Computed values

1. clean (100)-oriented TiN surface, tricarbonyl(trimethylenemethane)ruthenium adsorbed on a full inhibitor layer of 1,2,4-triazole (bound by triazole → C2H2N3* + ½ H2; 5.6 per nm²), simulation cell cross-section 1.78 nm²: r²SCAN+rVV10 (remark: not checked against measurements) adsorption energy for molecular (undissociated) adsorption, negative if favourable -0.65 eV
2. bare (111) face of copper, HfCl4 adsorbed on a full inhibitor layer of ethanethiol (bound by EtSH → C2H5S* + ½ H2; 6.1 per nm²), less one molecule per cell,, simulation cell cross-section 1.48 nm²: rev-vdW-DF2//r²SCAN+rVV10 (remark: not checked against measurements; the inhibitors move aside, over an unknown barrier) adsorption energy for molecular (undissociated) adsorption, negative if favourable -0.84 eV
3. bare (0001) face of cobalt, MoCl5 adsorbed on a full inhibitor layer of butanethiol (bound by BuSH → C4H9S* + ½ H2; 6.1 per nm²), less one molecule per cell,, simulation cell cross-section 1.47 nm²: optB88-vdW//r²SCAN+rVV10 (remark: not checked against measurements; the adsorbed precursor has a lower state, perhaps behind a barrier; the adsorbed precursor is ionized, so this holds only at about one per cell) adsorption energy for molecular (undissociated) adsorption, negative if favourable -1.63 eV
4. AlN(0001), with NH2 on three in four of the top Al atoms and NH3 on the rest, MoOF4 adsorbed, 1.00 nm² cell: optB88-vdW//r²SCAN+rVV10 (remark: not checked against measurements; includes a surface proton's move; the polar slab has an unscreened field) adsorption energy for molecular (undissociated) adsorption, negative if favourable -1.03 eV